Simulation summary

Compound  Symmetry  Case  Method  Remark  Result
hexagonal N7 Ta3 W4  No. 187  -  HSE06 hybrid DFT  -  B0 397 GPa
Hf3Zr3C4N2  P-3m1  neutral C-on-N antisite, 36-atom cell  r2SCAN+D3(BJ)-ATM  -  mean density of states in a window of roughly ±0.4 eV centred on EF 0.164 states/eV per atom
MnPdTe2  R3m  sheet, 1 layer  HSE06 hybrid DFT  doubtful: it includes the strain energy of another functional's geometry  formation energy per atom -0.42 eV/atom
trigonal As1 Au1 La1  No. 156  neutral C_i, cell size N_atoms = 27  r2SCAN meta-GGA  -  maximum host-atom displacement Δr_max 0.506 Å